Calculated properties

wurtzite ZnO doped with 33.3% Mg on the cation sites, (0001) film at +2% biaxial strain, one quasi-random Zn32Mg16O48 cell, uniform polarization reversal through the layered hexagonal structure by r2SCAN (remark: not checked against measurements) => switching barrier 104.7 meV per formula unit, energy of the reversed state relative to the start, with the dopants left in place -0.1 meV per formula unit
Ce-doped polar orthorhombic Hf0.5Zr0.5O2 (Pca2₁) with Ce on 6.25% of cation sites, (001) film at +2% biaxial strain, one quasi-random Hf15Zr15Ce2O64 cell, uniform polarization reversal through the tetragonal structure by r2SCAN+rVV10 (remark: not checked against measurements; the tetragonal structure is no minimum here, so the path may pass by others) => switching barrier 53.3 meV per formula unit, energy of the reversed state relative to the start, with the dopants left in place 3.0 meV per formula unit, spontaneous polarization (half the charge switched along c) 43.8 μC/cm²